Relaxed structures from a DFT study of a Si vacancy near the interface of pseudomorphic Si on Si0.75Ge0.25(001)

They can include metastable forms and reference structures, such as a clean host or a free molecule. Learned potentials proposed many of the starting structures, and made any amorphous part.

A periodic cell (Ge30Si209, charge -2), relaxed in r2SCAN:
239
Lattice="12.287 0 0 0 12.287 0 0 0 32.6992" pbc="T T T"
Si 7.983 0.637 0.657
Si 11.662 1.907 0.663
Si 3.053 3.093 0.687
Si 6.728 4.357 0.664
Ge 10.424 5.558 0.682
Si 1.837 6.776 0.689
Si 5.512 8.026 0.685
Ge 9.199 9.246 0.689
Ge 0.627 10.434 0.668
Si 4.298 11.7 0.696
Si 2.419 4.923 2.037
Si 6.155 6.191 2.031
Ge 0.005 0.056 2.054
Si 3.682 1.255 2.053
Ge 7.366 2.492 2.051
Si 11.057 3.697 2.073
Si 9.834 7.403 2.092
Si 1.234 8.586 2.083
Si 4.896 9.854 2.062
Si 8.546 11.108 2.055
Si 1.873 0.634 3.435
Si 5.513 1.831 3.428
Si 9.239 3.076 3.442
Si 0.598 4.334 3.427
Ge 4.282 5.565 3.409
Si 7.981 6.791 3.407
Si 11.683 7.985 3.446
Si 3.064 9.237 3.438
Si 6.731 10.469 3.428
Ge 10.399 11.694 3.462
Si 6.139 0.018 4.803
Ge 1.214 2.473 4.832
Ge 4.91 3.674 4.841
Ge 8.607 4.937 4.818
Si 0 6.149 4.823
Si 3.642 7.401 4.808
Si 7.361 8.612 4.755
Si 11.07 9.816 4.793
Si 2.484 11.091 4.789
Si 9.805 1.27 4.856
Si 7.959 0.653 6.183
Si 11.639 1.849 6.23
Si 3.057 3.083 6.243
Si 6.768 4.297 6.224
Si 10.477 5.521 6.213
Si 1.839 6.75 6.187
Ge 5.531 7.963 6.166
Ge 9.219 9.171 6.164
Ge 0.624 10.468 6.184
Si 4.299 11.728 6.162
Si 1.22 8.579 7.541
Si 12.285 0.031 7.598
Si 3.689 1.239 7.576
Si 7.37 2.465 7.577
Si 11.06 3.687 7.596
Si 2.453 4.923 7.581
Si 6.138 6.11 7.583
Si 9.812 7.319 7.576
Ge 4.926 9.878 7.557
Ge 8.614 11.08 7.572
Si 1.852 0.628 8.941
Si 5.529 1.865 8.933
Si 9.213 3.054 8.949
Si 4.305 5.488 8.943
Si 7.981 6.704 8.929
Si 0.624 4.297 8.955
Ge 11.666 7.98 8.956
Ge 3.036 9.22 8.954
Si 6.773 10.444 8.955
Si 10.473 11.678 8.974
Ge 6.174 0.017 10.325
Si 9.826 1.215 10.315
Si 1.27 2.464 10.309
Si 4.917 3.669 10.333
Si 8.57 4.88 10.305
Si 0.03 6.12 10.334
Ge 7.383 8.571 10.327
Si 2.403 11.079 10.321
Ge 3.695 7.324 10.359
Si 11.057 9.844 10.356
Si 8.03 0.616 11.728
Ge 11.705 1.795 11.688
Si 3.083 3.061 11.708
Si 6.758 4.277 11.701
Ge 10.425 5.538 11.681
Si 1.832 6.713 11.741
Si 5.552 7.925 11.743
Si 9.227 9.227 11.72
Si 0.618 10.419 11.71
Ge 4.265 11.667 11.707
Si 3.658 1.228 13.095
Si 7.4 2.453 13.068
Ge 11.069 3.668 13.119
Si 2.476 4.882 13.095
Si 6.154 6.093 13.104
Si 9.797 7.385 13.076
Si 1.255 8.582 13.062
Ge 4.929 9.782 13.123
Si 8.615 11.053 13.09
Si 0.018 12.226 13.099
Ge 11.67 7.99 14.445
Si 10.46 11.633 14.449
Si 1.853 0.548 14.452
Ge 5.548 1.812 14.471
Si 9.193 3.062 14.474
Si 0.662 4.26 14.467
Si 4.309 5.486 14.474
Si 7.991 6.738 14.456
Si 3.053 9.161 14.486
Si 6.802 10.43 14.483
Ge 9.83 1.192 15.848
Si 8.603 4.899 15.823
Si 3.696 7.328 15.835
Si 7.394 8.578 15.823
Si 2.461 11.013 15.831
Ge 1.246 2.396 15.861
Si 4.918 3.663 15.871
Ge 0.028 6.097 15.857
Si 11.062 9.834 15.852
Si 6.17 12.232 15.871
Si 6.778 4.274 17.192
Si 10.428 5.477 17.209
Si 1.886 6.728 17.234
Si 5.548 7.962 17.172
Si 9.227 9.185 17.196
Si 0.626 10.413 17.208
Si 4.303 11.632 17.19
Si 7.997 0.545 17.257
Si 11.682 1.78 17.264
Si 3.104 3.008 17.255
Si 6.155 6.118 18.535
Si 9.841 7.341 18.54
Si 4.927 9.797 18.532
Si 3.672 1.134 18.616
Si 7.386 2.426 18.556
Si 11.061 3.642 18.565
Si 2.469 4.865 18.573
Si 1.245 8.573 18.571
Si 8.67 10.996 18.622
Si 0.024 12.217 18.62
Si 5.538 1.815 19.902
Si 9.233 3.015 19.924
Si 0.619 4.235 19.918
Si 4.319 5.508 19.896
Si 7.992 6.737 19.891
Si 11.669 7.942 19.905
Si 3.102 9.203 19.907
Si 6.765 10.416 19.892
Si 1.849 0.45 20.037
Si 10.543 11.531 20.038
Si 4.916 3.668 21.242
Si 8.615 4.89 21.244
Si 0.033 6.107 21.233
Si 3.664 7.343 21.228
Si 7.36 8.58 21.244
Si 6.165 12.271 21.243
Si 9.881 1.162 21.274
Si 1.234 2.382 21.268
Si 11.248 9.676 21.466
Si 2.397 10.836 21.468
Si 8.005 0.595 22.594
Si 3.045 3.136 22.592
Si 6.755 4.305 22.586
Si 10.464 5.507 22.584
Si 1.745 7.035 22.573
Si 5.497 8.006 22.578
Si 9.215 9.182 22.568
Si 4.306 11.686 22.572
Si 11.729 1.692 22.653
Si 0.921 9.525 23.257
Si 3.662 1.261 23.922
Si 7.374 2.458 23.927
Si 11.081 3.632 23.916
Si 2.397 5.074 23.854
Si 6.122 6.165 23.92
Si 9.822 7.367 23.939
Si 4.912 9.87 23.943
Si 8.63 11.044 23.938
Si 0.094 12.021 23.939
Si 11.733 8.221 25.043
Si 2.879 9.376 25.041
Si 0.605 4.386 25.241
Si 4.243 5.599 25.236
Si 1.808 0.665 25.276
Si 5.508 1.877 25.264
Si 9.214 3.095 25.271
Si 7.966 6.777 25.267
Si 6.764 10.47 25.27
Si 10.463 11.714 25.286
Si 12.28 6.319 26.472
Si 3.579 7.517 26.469
Si 6.133 0.033 26.617
Si 9.817 1.262 26.623
Si 1.221 2.537 26.595
Si 4.885 3.746 26.589
Si 8.588 4.946 26.611
Si 7.358 8.629 26.618
Si 11.027 9.854 26.605
Si 2.462 11.113 26.597
Si 10.461 5.622 27.889
Si 1.817 6.835 27.894
Si 5.45 8.045 27.885
Si 0.602 10.491 27.933
Si 7.969 0.656 27.969
Si 11.67 1.903 27.953
Si 3.06 3.126 27.958
Si 6.731 4.342 27.951
Si 9.198 9.252 27.97
Si 4.285 11.715 27.968
Si 12.284 0.045 29.295
Si 3.676 1.279 29.312
Si 7.344 2.501 29.313
Si 11.056 3.767 29.276
Si 2.439 4.991 29.273
Si 6.089 6.203 29.267
Si 9.81 7.406 29.301
Si 1.216 8.652 29.291
Si 4.902 9.863 29.298
Si 8.583 11.098 29.319
Si 9.204 3.127 30.637
Si 0.613 4.357 30.643
Si 7.944 6.798 30.63
Si 11.662 8.021 30.642
Si 1.833 0.654 30.662
Si 5.51 1.885 30.68
Si 4.272 5.578 30.654
Si 3.065 9.246 30.655
Si 6.737 10.477 30.662
Si 10.441 11.722 30.651
Si 6.128 0.03 32.024
Si 9.824 1.279 32.007
Si 1.219 2.505 32.006
Si 4.883 3.733 32.023
Si 8.55 4.953 31.988
Si 0.009 6.193 32.006
Si 3.671 7.41 32.03
Si 7.332 8.625 32.004
Si 11.047 9.863 31.981
Si 2.485 11.097 32.002

A periodic cell (Ge30Si209, charge -2), relaxed in r2SCAN:
239
Lattice="12.287 0 0 0 12.287 0 0 0 32.6992" pbc="T T T"
Si 7.991 0.602 0.652
Si 11.673 1.873 0.66
Si 3.06 3.06 0.679
Si 6.734 4.327 0.653
Ge 10.435 5.531 0.682
Si 1.843 6.748 0.683
Si 5.518 7.999 0.676
Ge 9.204 9.219 0.682
Ge 0.635 10.403 0.664
Si 4.31 11.668 0.684
Si 3.693 1.226 2.045
Ge 7.376 2.465 2.042
Si 2.425 4.895 2.028
Si 6.159 6.164 2.021
Ge 0.015 0.027 2.053
Si 11.067 3.669 2.068
Si 9.838 7.378 2.088
Si 1.24 8.56 2.08
Si 4.902 9.828 2.057
Si 8.553 11.08 2.053
Si 1.881 0.616 3.431
Si 5.52 1.814 3.422
Si 9.245 3.057 3.437
Si 0.604 4.315 3.423
Ge 4.285 5.547 3.402
Si 7.982 6.772 3.401
Si 11.685 7.969 3.443
Si 3.068 9.22 3.434
Si 6.734 10.45 3.426
Ge 10.404 11.677 3.46
Si 6.144 0.005 4.801
Ge 1.221 2.458 4.829
Ge 4.915 3.66 4.836
Ge 8.61 4.922 4.813
Si 0.003 6.134 4.819
Si 3.645 7.386 4.804
Si 7.362 8.596 4.752
Si 11.074 9.802 4.791
Si 2.489 11.077 4.787
Si 9.809 1.256 4.853
Si 7.961 0.648 6.181
Si 11.641 1.843 6.228
Si 3.059 3.078 6.242
Si 6.769 4.292 6.221
Si 10.477 5.515 6.21
Si 1.839 6.745 6.185
Ge 5.531 7.957 6.165
Ge 9.219 9.166 6.162
Ge 0.625 10.463 6.182
Si 4.301 11.724 6.161
Si 1.22 8.578 7.54
Si 12.285 0.029 7.598
Si 3.69 1.238 7.576
Si 7.371 2.463 7.577
Si 11.059 3.684 7.595
Si 2.453 4.922 7.58
Si 6.138 6.109 7.581
Si 9.812 7.316 7.574
Ge 4.928 9.877 7.556
Ge 8.616 11.079 7.571
Si 1.85 0.636 8.943
Si 5.528 1.871 8.935
Si 4.303 5.495 8.942
Si 7.978 6.711 8.929
Si 9.21 3.06 8.951
Si 0.619 4.305 8.954
Ge 11.662 7.989 8.955
Ge 3.035 9.229 8.953
Si 6.772 10.453 8.956
Si 10.471 11.685 8.976
Ge 6.174 0.028 10.329
Si 9.822 1.225 10.319
Si 1.264 2.475 10.31
Si 4.913 3.679 10.333
Si 8.565 4.889 10.307
Si 0.024 6.132 10.334
Ge 7.383 8.584 10.328
Si 2.402 11.089 10.323
Ge 3.694 7.335 10.357
Si 11.055 9.854 10.359
Si 8.025 0.636 11.738
Ge 11.697 1.816 11.694
Si 3.074 3.081 11.707
Si 6.75 4.295 11.704
Ge 10.416 5.56 11.684
Si 1.825 6.735 11.736
Si 5.549 7.945 11.741
Si 9.224 9.248 11.726
Si 0.614 10.44 11.712
Ge 4.262 11.686 11.711
Si 3.648 1.251 13.094
Si 7.39 2.477 13.077
Ge 11.057 3.695 13.124
Si 2.468 4.909 13.091
Si 6.15 6.119 13.104
Si 9.788 7.408 13.085
Si 1.25 8.604 13.063
Ge 4.927 9.8 13.127
Si 8.612 11.075 13.1
Si 0.013 12.249 13.104
Ge 11.664 8.02 14.448
Si 1.845 0.58 14.459
Ge 5.528 1.843 14.474
Si 9.178 3.105 14.486
Si 0.654 4.298 14.464
Si 4.298 5.527 14.467
Si 7.979 6.769 14.469
Si 3.047 9.19 14.487
Si 6.797 10.451 14.493
Si 10.456 11.667 14.459
Si 8.592 4.943 15.85
Si 3.688 7.364 15.84
Si 7.383 8.603 15.849
Si 2.452 11.041 15.835
Ge 9.821 1.238 15.851
Ge 1.242 2.441 15.857
Si 4.908 3.712 15.861
Ge 0.024 6.132 15.863
Si 11.054 9.863 15.858
Si 6.144 12.256 15.866
Si 7.968 0.589 17.233
Si 3.098 3.079 17.245
Si 6.748 4.327 17.206
Si 10.43 5.527 17.229
Si 1.88 6.772 17.243
Si 5.524 7.996 17.199
Si 9.227 9.212 17.213
Si 0.616 10.447 17.212
Si 4.286 11.654 17.205
Si 11.675 1.851 17.262
Si 7.367 2.465 18.54
Si 3.678 1.205 18.577
Si 11.071 3.709 18.597
Si 2.465 4.924 18.594
Si 6.122 6.161 18.575
Si 9.861 7.383 18.586
Si 1.235 8.611 18.59
Si 4.885 9.819 18.579
Si 8.621 11.043 18.587
Si 0.004 12.276 18.587
Si 5.532 1.847 19.896
Si 9.209 3.066 19.899
Si 7.99 6.765 19.895
Si 6.751 10.438 19.899
Si 1.84 0.571 19.959
Si 0.625 4.355 19.968
Si 4.276 5.572 19.965
Si 11.7 7.993 19.975
Si 3.054 9.215 19.979
Si 10.478 11.628 19.965
Si 6.143 0.004 21.241
Si 9.832 1.224 21.246
Si 1.23 2.459 21.248
Si 4.913 3.689 21.248
Si 8.603 4.914 21.241
Si 7.373 8.601 21.245
Si 0.081 6.206 21.386
Si 3.593 7.376 21.381
Si 11.16 9.825 21.386
Si 2.387 11.01 21.378
Si 7.988 0.609 22.59
Si 11.666 1.861 22.592
Si 3.077 3.057 22.593
Si 6.759 4.302 22.59
Si 10.437 5.549 22.589
Si 5.53 7.994 22.589
Si 9.218 9.207 22.59
Si 4.312 11.66 22.589
Si 1.792 6.936 22.943
Si 0.685 10.276 22.941
Si 0 0.016 23.916
Si 3.688 1.215 23.932
Si 7.373 2.455 23.933
Si 11.054 3.702 23.932
Si 2.453 4.902 23.916
Si 6.125 6.14 23.933
Si 4.928 9.829 23.944
Si 8.616 11.059 23.935
Si 9.812 7.371 23.951
Si 11.837 8.041 24.936
Si 2.89 9.161 24.91
Si 1.833 0.618 25.276
Si 5.527 1.843 25.276
Si 9.216 3.069 25.278
Si 0.619 4.303 25.277
Si 4.28 5.521 25.273
Si 7.968 6.75 25.271
Si 6.771 10.447 25.271
Si 10.461 11.68 25.276
Si 12.281 6.238 26.49
Si 3.623 7.452 26.474
Si 11.109 9.752 26.488
Si 2.451 10.964 26.479
Si 9.824 1.224 26.626
Si 1.226 2.461 26.623
Si 4.916 3.69 26.621
Si 8.598 4.916 26.621
Si 7.37 8.599 26.615
Si 6.137 12.28 26.619
Si 10.476 5.557 27.907
Si 1.835 6.782 27.882
Si 5.476 7.992 27.893
Si 9.257 9.209 27.905
Si 0.619 10.423 27.883
Si 4.256 11.638 27.903
Si 7.977 0.612 27.97
Si 11.673 1.843 27.97
Si 3.071 3.076 27.966
Si 6.755 4.298 27.971
Si 3.676 1.206 29.285
Si 7.364 2.453 29.322
Si 11.062 3.71 29.293
Si 2.449 4.947 29.273
Si 6.112 6.162 29.279
Si 9.83 7.372 29.281
Si 1.23 8.604 29.27
Si 4.905 9.822 29.276
Si 8.616 11.04 29.287
Si 0.01 12.259 29.274
Si 1.838 0.604 30.647
Si 0.624 4.315 30.645
Si 7.969 6.767 30.625
Si 11.676 7.984 30.63
Si 3.072 9.208 30.64
Si 6.753 10.437 30.631
Si 10.454 11.672 30.64
Si 5.513 1.831 30.661
Si 9.215 3.079 30.654
Si 4.284 5.538 30.652
Si 9.839 1.229 32.006
Si 1.229 2.46 31.998
Si 4.891 3.687 32.009
Si 8.565 4.921 31.986
Si 0.018 6.159 32
Si 3.678 7.376 32.022
Si 7.34 8.594 31.992
Si 11.057 9.822 31.976
Si 2.494 11.057 31.994
Si 6.145 12.274 32.008

A periodic cell (Ge30Si209, charge -1, net moment 1 μB), relaxed in r2SCAN:
239
Lattice="12.287 0 0 0 12.287 0 0 0 32.6992" pbc="T T T"
Si 7.987 0.627 0.659
Si 11.667 1.897 0.667
Si 3.055 3.084 0.688
Si 6.73 4.349 0.665
Ge 10.427 5.551 0.686
Si 1.839 6.767 0.692
Si 5.514 8.017 0.686
Ge 9.201 9.237 0.692
Ge 0.63 10.424 0.673
Si 4.302 11.69 0.698
Si 2.421 4.914 2.038
Si 6.156 6.183 2.032
Ge 0.009 0.048 2.058
Si 3.685 1.246 2.054
Ge 7.369 2.484 2.051
Si 11.06 3.689 2.075
Si 9.835 7.395 2.095
Si 1.237 8.578 2.087
Si 4.899 9.845 2.064
Si 8.549 11.1 2.058
Si 1.876 0.629 3.437
Si 5.516 1.827 3.429
Si 9.241 3.07 3.443
Si 0.6 4.328 3.428
Ge 4.283 5.559 3.41
Si 7.981 6.785 3.408
Si 11.684 7.98 3.448
Si 3.066 9.232 3.439
Si 6.732 10.463 3.43
Ge 10.401 11.689 3.464
Si 6.141 0.014 4.804
Ge 1.216 2.469 4.833
Ge 4.912 3.669 4.842
Ge 8.608 4.932 4.819
Si 0.001 6.144 4.824
Si 3.643 7.396 4.809
Si 7.362 8.607 4.756
Si 11.072 9.812 4.794
Si 2.486 11.087 4.79
Si 9.806 1.266 4.856
Si 7.959 0.651 6.183
Si 11.639 1.847 6.23
Si 3.057 3.081 6.243
Si 6.768 4.295 6.224
Si 10.477 5.519 6.214
Si 1.839 6.748 6.188
Ge 5.531 7.962 6.167
Ge 9.219 9.17 6.165
Ge 0.624 10.467 6.184
Si 4.3 11.727 6.162
Si 1.22 8.579 7.54
Si 12.285 0.031 7.598
Si 3.689 1.239 7.576
Si 7.37 2.464 7.577
Si 11.06 3.686 7.596
Si 2.453 4.923 7.581
Si 6.138 6.11 7.582
Si 9.812 7.318 7.576
Ge 4.927 9.878 7.556
Ge 8.615 11.08 7.571
Si 1.851 0.631 8.941
Si 5.529 1.867 8.933
Si 9.211 3.056 8.949
Si 4.304 5.49 8.941
Si 7.98 6.706 8.928
Si 0.622 4.3 8.954
Ge 11.665 7.983 8.954
Ge 3.036 9.223 8.952
Si 6.773 10.447 8.954
Si 10.472 11.68 8.974
Ge 6.175 0.021 10.324
Si 9.824 1.218 10.315
Si 1.269 2.468 10.308
Si 4.915 3.672 10.331
Si 8.568 4.883 10.304
Si 0.028 6.125 10.332
Ge 7.382 8.575 10.325
Si 2.403 11.082 10.32
Ge 3.695 7.329 10.356
Si 11.056 9.847 10.355
Si 8.029 0.623 11.73
Ge 11.702 1.802 11.686
Si 3.08 3.067 11.705
Si 6.755 4.283 11.7
Ge 10.421 5.546 11.68
Si 1.83 6.72 11.736
Si 5.551 7.932 11.74
Si 9.226 9.234 11.719
Si 0.617 10.426 11.707
Ge 4.265 11.673 11.705
Si 3.655 1.234 13.091
Si 7.397 2.461 13.069
Ge 11.065 3.677 13.115
Si 2.473 4.892 13.09
Si 6.152 6.101 13.101
Si 9.792 7.393 13.076
Si 1.254 8.589 13.058
Ge 4.929 9.788 13.12
Si 8.613 11.059 13.089
Si 0.017 12.233 13.096
Si 1.851 0.558 14.449
Ge 11.667 8 14.439
Si 10.459 11.643 14.446
Ge 5.541 1.821 14.468
Si 9.19 3.079 14.473
Si 0.659 4.274 14.46
Si 4.304 5.499 14.468
Si 7.985 6.749 14.458
Si 3.051 9.17 14.481
Si 6.8 10.435 14.482
Ge 9.824 1.206 15.838
Si 8.603 4.917 15.828
Si 3.694 7.34 15.832
Si 7.388 8.586 15.832
Si 11.058 9.842 15.847
Si 2.458 11.021 15.826
Ge 1.246 2.411 15.851
Si 4.916 3.679 15.861
Ge 0.026 6.109 15.852
Si 6.161 12.237 15.865
Si 7.988 0.56 17.24
Si 11.678 1.802 17.247
Si 3.101 3.031 17.244
Si 6.771 4.289 17.187
Si 10.432 5.498 17.213
Si 1.884 6.741 17.228
Si 5.536 7.973 17.182
Si 9.228 9.192 17.197
Si 0.621 10.423 17.2
Si 4.296 11.637 17.19
Si 7.381 2.437 18.541
Si 6.155 6.13 18.538
Si 3.678 1.159 18.594
Si 11.058 3.658 18.562
Si 2.469 4.886 18.572
Si 9.85 7.358 18.559
Si 1.241 8.584 18.568
Si 4.908 9.806 18.552
Si 8.647 11.009 18.6
Si 0.013 12.238 18.594
Si 5.54 1.823 19.892
Si 9.222 3.034 19.908
Si 0.619 4.262 19.913
Si 4.317 5.515 19.903
Si 7.995 6.745 19.892
Si 11.687 7.972 19.93
Si 3.071 9.209 19.932
Si 6.759 10.423 19.891
Si 1.84 0.502 19.99
Si 10.512 11.579 19.995
Si 4.923 3.668 21.241
Si 8.607 4.893 21.24
Si 7.37 8.588 21.238
Si 6.158 12.277 21.236
Si 9.851 1.184 21.257
Si 1.234 2.407 21.256
Si 0.005 6.117 21.258
Si 3.692 7.36 21.255
Si 11.192 9.749 21.427
Si 2.401 10.923 21.428
Si 7.995 0.598 22.595
Si 11.698 1.758 22.613
Si 3.079 3.049 22.584
Si 6.759 4.295 22.589
Si 10.439 5.508 22.599
Si 1.858 6.713 22.57
Si 5.531 7.999 22.597
Si 9.209 9.189 22.586
Si 4.324 11.663 22.584
Si 0.749 10.05 23.089
Si 3.692 1.217 23.937
Si 7.375 2.453 23.934
Si 11.069 3.645 23.932
Si 2.454 4.897 23.919
Si 6.125 6.143 23.927
Si 9.801 7.361 23.948
Si 8.624 11.052 23.941
Si 4.94 9.853 23.951
Si 0.042 12.183 23.986
Si 11.732 8.184 25
Si 2.902 9.342 24.995
Si 1.841 0.659 25.304
Si 5.523 1.865 25.28
Si 9.21 3.085 25.282
Si 0.6 4.348 25.268
Si 4.268 5.567 25.264
Si 7.956 6.763 25.278
Si 6.777 10.467 25.283
Si 10.439 11.702 25.31
Si -0.001 6.307 26.467
Si 3.582 7.501 26.461
Si 6.138 0.02 26.63
Si 9.816 1.258 26.642
Si 1.22 2.514 26.628
Si 4.903 3.724 26.616
Si 8.592 4.937 26.621
Si 7.361 8.618 26.622
Si 11.047 9.823 26.583
Si 2.463 11.067 26.579
Si 10.471 5.606 27.891
Si 1.821 6.824 27.89
Si 5.452 8.03 27.884
Si 0.607 10.466 27.927
Si 7.971 0.641 27.984
Si 11.67 1.881 27.976
Si 3.068 3.111 27.973
Si 6.745 4.326 27.97
Si 9.211 9.237 27.962
Si 4.281 11.693 27.96
Si 0.001 0.018 29.3
Si 3.677 1.257 29.315
Si 7.353 2.486 29.328
Si 11.06 3.755 29.286
Si 2.442 4.981 29.276
Si 6.093 6.192 29.272
Si 9.819 7.393 29.3
Si 1.22 8.635 29.292
Si 4.902 9.847 29.297
Si 8.593 11.078 29.32
Si 9.211 3.115 30.649
Si 0.618 4.347 30.648
Si 7.951 6.79 30.631
Si 11.666 8.008 30.645
Si 1.836 0.637 30.666
Si 5.513 1.868 30.683
Si 4.276 5.568 30.657
Si 3.067 9.233 30.657
Si 6.741 10.462 30.659
Si 10.445 11.704 30.658
Si 6.134 0.015 32.025
Si 9.831 1.265 32.012
Si 1.223 2.492 32.008
Si 4.885 3.72 32.023
Si 8.553 4.945 31.992
Si 0.012 6.183 32.01
Si 3.673 7.399 32.032
Si 7.335 8.615 32.006
Si 11.05 9.848 31.987
Si 2.488 11.084 32.007

A periodic cell (Ge30Si209, charge -1, net moment 1 μB), relaxed in r2SCAN:
239
Lattice="12.287 0 0 0 12.287 0 0 0 32.6992" pbc="T T T"
Si 7.998 0.581 0.663
Si 11.679 1.848 0.67
Si 3.068 3.036 0.685
Si 6.741 4.302 0.66
Ge 10.444 5.509 0.697
Si 1.849 6.728 0.692
Si 5.523 7.981 0.686
Ge 9.21 9.202 0.693
Ge 0.64 10.386 0.674
Si 4.319 11.648 0.688
Si 2.432 4.875 2.033
Si 6.163 6.144 2.025
Ge 0.02 0.008 2.064
Si 3.701 1.206 2.051
Ge 7.384 2.447 2.051
Si 11.076 3.648 2.078
Si 9.843 7.361 2.096
Si 1.245 8.542 2.087
Si 4.906 9.811 2.064
Si 8.557 11.062 2.064
Si 1.887 0.602 3.437
Si 5.525 1.801 3.428
Si 9.251 3.045 3.444
Si 0.611 4.302 3.429
Ge 4.289 5.535 3.407
Si 7.984 6.759 3.405
Si 11.688 7.957 3.449
Si 3.071 9.209 3.439
Si 6.735 10.437 3.433
Ge 10.406 11.665 3.468
Ge 1.226 2.447 4.833
Ge 4.918 3.65 4.84
Ge 8.614 4.912 4.817
Si 0.006 6.124 4.822
Si 3.648 7.376 4.807
Si 7.364 8.584 4.756
Si 11.076 9.791 4.796
Si 2.492 11.066 4.793
Si 6.147 12.281 4.806
Si 9.813 1.246 4.858
Si 7.962 0.644 6.184
Si 11.643 1.839 6.23
Si 3.061 3.073 6.244
Si 6.77 4.288 6.223
Si 10.478 5.512 6.212
Si 1.839 6.741 6.186
Ge 5.53 7.953 6.167
Ge 9.219 9.162 6.164
Ge 0.625 10.46 6.185
Si 4.302 11.719 6.164
Si 1.221 8.576 7.541
Si 12.285 0.027 7.6
Si 3.689 1.236 7.578
Si 7.371 2.461 7.577
Si 11.059 3.683 7.594
Si 2.453 4.92 7.58
Si 6.139 6.107 7.582
Si 9.813 7.315 7.575
Ge 4.928 9.874 7.558
Ge 8.616 11.077 7.571
Si 1.847 0.641 8.943
Si 5.526 1.875 8.933
Si 9.209 3.064 8.949
Si 4.301 5.499 8.939
Si 7.978 6.716 8.928
Si 0.617 4.31 8.952
Ge 11.661 7.994 8.954
Ge 3.032 9.234 8.952
Si 6.771 10.456 8.955
Si 10.469 11.689 8.976
Ge 6.171 0.033 10.326
Si 9.819 1.231 10.318
Si 1.258 2.483 10.308
Si 4.91 3.685 10.329
Si 8.564 4.896 10.303
Si 0.023 6.139 10.331
Ge 7.383 8.591 10.326
Si 2.398 11.096 10.322
Ge 3.692 7.342 10.353
Si 11.053 9.861 10.358
Si 8.02 0.647 11.733
Ge 11.69 1.83 11.692
Si 3.068 3.095 11.699
Si 6.746 4.307 11.696
Ge 10.413 5.573 11.678
Si 1.822 6.748 11.731
Si 5.546 7.958 11.734
Si 9.221 9.26 11.725
Si 0.609 10.454 11.712
Ge 4.256 11.699 11.707
Si 3.639 1.268 13.085
Si 7.383 2.491 13.07
Ge 11.048 3.711 13.12
Si 2.464 4.924 13.083
Si 6.147 6.133 13.094
Si 9.785 7.42 13.079
Si 1.246 8.618 13.058
Ge 4.922 9.815 13.117
Si 8.608 11.091 13.097
Si 0.007 12.266 13.103
Ge 11.658 8.04 14.441
Si 1.839 0.604 14.454
Ge 5.515 1.869 14.461
Si 9.165 3.126 14.48
Si 0.647 4.319 14.454
Si 4.294 5.55 14.454
Si 7.973 6.783 14.459
Si 3.042 9.21 14.479
Si 6.788 10.469 14.481
Si 10.448 11.693 14.459
Si 4.903 3.743 15.85
Si 8.574 4.961 15.848
Si 3.682 7.383 15.83
Si 7.375 8.619 15.832
Si 11.046 9.885 15.85
Si 2.448 11.064 15.824
Si 6.131 12.282 15.843
Ge 9.813 1.27 15.852
Ge 1.237 2.47 15.851
Ge 0.016 6.151 15.854
Si 7.942 0.627 17.212
Si 3.092 3.125 17.232
Si 6.727 4.355 17.214
Si 10.419 5.543 17.213
Si 1.872 6.795 17.23
Si 5.522 8.015 17.184
Si 9.214 9.234 17.195
Si 0.61 10.477 17.198
Si 4.282 11.683 17.19
Si 11.67 1.897 17.26
Si 3.688 1.255 18.544
Si 7.351 2.491 18.542
Si 8.584 11.074 18.547
Si 12.286 0.027 18.566
Si 11.069 3.754 18.613
Si 2.455 4.962 18.601
Si 6.095 6.194 18.588
Si 9.837 7.394 18.557
Si 1.228 8.637 18.567
Si 4.894 9.843 18.553
Si 1.843 0.661 19.907
Si 5.517 1.878 19.905
Si 9.2 3.09 19.894
Si 7.981 6.779 19.888
Si 11.681 7.999 19.927
Si 3.064 9.236 19.935
Si 6.744 10.458 19.894
Si 10.432 11.687 19.898
Si 0.623 4.422 19.998
Si 4.242 5.621 19.996
Si 6.136 0.023 21.241
Si 9.82 1.245 21.239
Si 8.589 4.928 21.236
Si 7.373 8.613 21.237
Si 1.224 2.511 21.256
Si 4.894 3.728 21.258
Si 11.053 9.843 21.252
Si 2.457 11.094 21.256
Si 0.066 6.292 21.433
Si 3.559 7.452 21.424
Si 7.986 0.616 22.589
Si 11.663 1.87 22.582
Si 3.045 3.16 22.615
Si 6.753 4.313 22.595
Si 10.425 5.547 22.583
Si 5.538 8.011 22.585
Si 9.213 9.203 22.596
Si 0.6 10.496 22.565
Si 4.305 11.698 22.601
Si 1.726 7.163 23.09
Si 12.285 0.02 23.918
Si 3.674 1.273 23.933
Si 7.371 2.459 23.934
Si 11.051 3.703 23.936
Si 6.12 6.148 23.939
Si 4.943 9.84 23.944
Si 8.617 11.057 23.928
Si 2.414 5.024 23.985
Si 9.804 7.352 23.955
Si 11.836 7.873 25.008
Si 3.01 9.014 24.991
Si 1.852 0.573 25.266
Si 5.533 1.827 25.281
Si 9.221 3.049 25.281
Si 0.613 4.265 25.303
Si 4.305 5.499 25.307
Si 7.966 6.732 25.282
Si 6.786 10.434 25.278
Si 10.473 11.636 25.268
Si 11.152 9.705 26.473
Si 2.449 10.895 26.458
Si 9.838 1.192 26.621
Si 1.234 2.409 26.627
Si 4.927 3.656 26.637
Si 8.6 4.891 26.631
Si 12.274 6.141 26.583
Si 3.693 7.377 26.577
Si 7.384 8.58 26.623
Si 6.145 12.26 26.619
Si 1.849 6.739 27.927
Si 9.284 9.173 27.896
Si 0.635 10.382 27.891
Si 4.263 11.59 27.888
Si 7.989 0.585 27.969
Si 11.678 1.81 27.976
Si 3.075 3.039 27.971
Si 6.764 4.27 27.985
Si 10.456 5.506 27.961
Si 5.53 7.964 27.954
Si 3.679 1.163 29.278
Si 7.376 2.422 29.328
Si 11.063 3.662 29.321
Si 2.46 4.902 29.299
Si 6.138 6.123 29.315
Si 9.836 7.348 29.302
Si 1.241 8.573 29.292
Si 4.918 9.801 29.295
Si 8.636 11.011 29.28
Si 0.02 12.226 29.277
Si 11.683 7.959 30.646
Si 6.773 10.415 30.637
Si 10.464 11.644 30.645
Si 1.846 0.573 30.651
Si 5.519 1.795 30.657
Si 9.218 3.042 30.675
Si 0.628 4.282 30.663
Si 4.295 5.507 30.669
Si 7.985 6.742 30.655
Si 3.084 9.184 30.656
Si 9.847 1.197 32.02
Si 1.237 2.429 32.008
Si 4.9 3.652 32.015
Si 8.58 4.893 32.005
Si 0.025 6.133 32.012
Si 3.686 7.349 32.033
Si 7.346 8.574 32.006
Si 11.064 9.799 31.987
Si 2.501 11.034 32.005
Si 6.159 12.25 32.014
